Computed values

the gas-phase ligand exchange Al(CH3CH(CH3)O)(CH3)2 + GeH4 → AlH(CH3CH(CH3)O)(CH3) + GeH3CH3 by ωB97X-D3(BJ) -> Al–C interatomic distance for the bond that reacts in the first reactant 1.95 angstrom, Mayer bond order (MBO) of the reactive Al–C bond in the first reactant 1.08, Hirshfeld partial charge on the Al atom of the first reactant 0.61 e, internuclear distance of the reacting Ge–H bond in the second reactant 1.53 angstrom, MBO of the reacting Ge–H bond in reactant 2 0.96, net atomic charge of Ge in the second reactant from Hirshfeld analysis 0.24 e
Al(CH3)2(NH2) + NH3 → Al(CH3)(NH2)2 + CH4 (gas-phase protonolysis) by ωB97X-D3(BJ) -> Al–C interatomic distance for the bond that reacts in the first reactant 1.95 angstrom, Mayer bond order (MBO) of the reactive Al–C bond in the first reactant 1.07, Hirshfeld partial charge on the Al atom of the first reactant 0.58 e, internuclear distance of the reacting H–N bond in the second reactant 1.01 angstrom, MBO of the reacting H–N bond in reactant 2 1.00
the gas-phase ligand exchange NiCp(NO) + Al(CH3)3 → Ni(CH3)(NO) + Al(CH3)2Cp by ωB97X-D3(BJ) -> internuclear distance of the reacting Al–C bond in the second reactant 1.96 angstrom, MBO of the reacting Al–C bond in reactant 2 1.05, net atomic charge of Al in the second reactant from Hirshfeld analysis 0.59 e
transition state of the gas-phase ligand exchange Pt(CH3)2(cod) + AlI3 → Pt(CH3)(cod)I + Al(CH3)I2, singlet path; cod: 1,5-cyclooctadiene by ωB97X-D3(BJ) -> Al···C separation in the nascent bond 1.98 angstrom, Mayer bond order of the incipient Al···C bond 0.98